First-principles data

| compound | space group | functional | result |
|---|---|---|---|
| Ca6Cu2Si7 | C2/m | r²SCAN | mean Bader basin volume (Ca) 14.3 Å³; mean Bader basin volume (Cu) 15.7 Å³; mean Bader basin volume (Si) 28.1 Å³ |
| MgZrRhPd | F4̄3m | r²SCAN | mean Bader basin volume (Mg) 5.5 Å³; mean Bader basin volume (Zr) 13.4 Å³; mean Bader basin volume (Rh) 24.8 Å³; mean Bader basin volume (Pd) 23.2 Å³ |
| Na₅ReO₆ | C2/m | r²SCAN | mean Bader basin volume (Na) 7.9 Å³; mean Bader basin volume (Re) 8.7 Å³; mean Bader basin volume (O) 15.6 Å³ |
| Y₄N₃S | P6₃/mmc | r²SCAN | mean Bader basin volume (Y) 13.7 Å³; mean Bader basin volume (N) 16.7 Å³; mean Bader basin volume (S) 24.9 Å³ |
| CrNiRh₂ | Pmmm | r²SCAN | mean Bader basin volume (Cr) 9.8 Å³; mean Bader basin volume (Ni) 10.8 Å³; mean Bader basin volume (Rh) 15.3 Å³ |
| ZnCr₄Se₈ | F4̄3m | r²SCAN | mean Bader basin volume (Zn) 14.5 Å³; mean Bader basin volume (Cr) 10.5 Å³; mean Bader basin volume (Se) 27.4 Å³ |
| BaRhZnIn₂ | P4/mmm | r²SCAN | mean Bader basin volume (Ba) 29.6 Å³; mean Bader basin volume (Rh) 23.1 Å³; mean Bader basin volume (Zn) 22.1 Å³; mean Bader basin volume (In) 28.2 Å³ |
| AcAgF₄ | P4/mmm | r²SCAN | mean Bader basin volume (Ag) 19.7 Å³; mean Bader basin volume (Ac) 21.3 Å³; mean Bader basin volume (F) 14.8 Å³ |
| Zr₄NbTe₄ | I4/m | r²SCAN | mean Bader basin volume (Zr) 16.6 Å³; mean Bader basin volume (Nb) 20.2 Å³; mean Bader basin volume (Te) 34.3 Å³ |
| RhRuNbO₆ | P3̄1c | r²SCAN | mean Bader basin volume (Rh) 11.6 Å³; mean Bader basin volume (Ru) 10.5 Å³; mean Bader basin volume (Nb) 8.9 Å³; mean Bader basin volume (O) 10.9 Å³ |
| MgNi₁₀P₃ | Fm3̄m | r²SCAN | mean Bader basin volume (Mg) 5.6 Å³; mean Bader basin volume (Ni) 12.2 Å³; mean Bader basin volume (P) 12.4 Å³ |
| Sc₅O | C2/c | r²SCAN | mean Bader basin volume (Sc) 21.2 Å³; mean Bader basin volume (O) 12.8 Å³ |
| Yb₂Au | Pnma | r²SCAN | mean Bader basin volume (Yb) 20.1 Å³; mean Bader basin volume (Au) 39.4 Å³ |
| HfTaFe | I4mm | r²SCAN | mean Bader basin volume (Hf) 15.2 Å³; mean Bader basin volume (Ta) 18.7 Å³; mean Bader basin volume (Fe) 16.0 Å³ |
| BaLaCoNbO6 | P1 | r2SCAN+U | mean Bader basin volume (Ba) 20.7 Å³; mean Bader basin volume (La) 18.5 Å³; mean Bader basin volume (Co) 9.0 Å³; mean Bader basin volume (Nb) 8.8 Å³; mean Bader basin volume (O) 12.6 Å³ |
| Ca₃Pd₇Ga₂ | R3̄m | r²SCAN | mean Bader basin volume (Ca) 14.1 Å³; mean Bader basin volume (Pd) 21.6 Å³; mean Bader basin volume (Ga) 13.8 Å³ |